Simulation summary

compound	space group	case	theory	result
HgZnTe2	R3m	-	PBE	heat of formation -0.30 eV per atom
Au4MnO4	I-42m	+0.75% uniaxial strain along [001]	PBE	a 8.328 Å; c 4.251 Å; crystallographic density D_x 10.21 g/cm^3; avg. NN distance r_NN 1.982 Å; shortest O–neighbor distance in the first coordination shell 1.669 Å; distance from O to its farthest first-shell neighbor 1.669 Å
Ru3IrCo3	No. 156	-	PET-OMat-S (machine-learned potential)	lowest ω_opt(Γ) (< 0 if imaginary) 29.77 cm-1
Li2TiF6	No. 136	-1.5% uniaxial strain along [100]	PBE	low-frequency dielectric constant 10.6